Simulation summary

PW91 predicts that HfGeO4 (space group Cmmm) (-2.4% biaxial strain in the (010) plane, other dimensions held) has a calculated bandgap energy of 1.93 eV. SevenNet-0 (machine-learned potential) gives LiAgTaNbO6 (space group R3) a modulus of rigidity (Hill average) of 38.39 GPa, a Young's modulus (Voigt–Reuss–Hill average) of 102.3 GPa, a C11 of 162.9 GPa, a C12 of 70.49 GPa, a C13 of 66.98 GPa and a C33 of 179.5 GPa. DFT (PBEsol) predicts that an isolated sheet of Sb2 Se1 Te2 (uniaxial strain of +0.5% parallel to the shortest primitive vector) (remark: without LO-TO splitting) has a highest optical phonon frequency at Γ of 186 cm-1. DFT (r2SCAN) predicts that Mn1 O8 Rb1 W2 (space group C2/c, No. 15) has a net magnetic moment μ of 0.33 μ_B/atom.